{"compound": "Na3VOS3", "space_group": "Pnma", "method": "r2SCAN", "magnitude of the O quadrupole coupling constant [MHz]": 0.237, "position of the highest-frequency peak in the oxygen NQR spectrum [MHz]": 0.068}
{"compound": "Fe4IrMo", "space_group": "F-43m", "method": "r2SCAN", "optical reflectivity R at 450 nm [%]": 60, "optical reflectivity R at 550 nm [%]": 63, "optical reflectivity R at 633 nm [%]": 64, "optical reflectivity R at 650 nm [%]": 63}
{"compound": "AlBiCl4Te", "space_group": "I-4", "method": "r2SCAN+rVV10", "magnitude of the Al quadrupole coupling constant [MHz]": 3.66, "position of the highest-frequency peak in the aluminum NQR spectrum [MHz]": 1.02, "electric field gradient (EFG) V_zz at tellurium nuclei [×10²¹ V/m²]": 9.22, "η_Q(Te)": 0.25}
{"compound": "La4N2SSb2", "space_group": "C2/m", "method": "r2SCAN+rVV10", "onset of interband transitions [eV]": 0.49, "solar-weighted absorptance of an optically thick sample [%]": 69, "daylight transmittance of a 10 nm film [%]": 50, "energy width ΔE of the hyperbolic window [eV]": 0.00, "average interband ε₂ between 800 and 2500 nm": 2.1}
{"compound": "ordered Rb3As0.5P0.5", "space_group": "P-6m2", "method": "r2SCAN+rVV10", "cell volume per atom [Å^3/atom]": 40.6}
{"compound": "Li6N6Ti2U", "space_group": "P-31m", "method": "r2SCAN", "largest magnetic moment from the spin density integrated over an atomic sphere [μ_B]": 0.86}
{"compound": "Sr2Ir3AuGa4", "space_group": "P-4m2", "method": "r2SCAN", "Ga 4p orbital occupancy per atom": 2.2, "mean energy of the filled gallium 4p states measured from the Fermi level [eV]": -3.42}
{"compound": "CaNi4Ge6", "space_group": "I-42m", "method": "r2SCAN", "mean Bader charge on calcium atoms [e]": 1.38, "mean Bader charge on nickel atoms [e]": -0.24, "mean Bader charge on germanium atoms [e]": -0.07}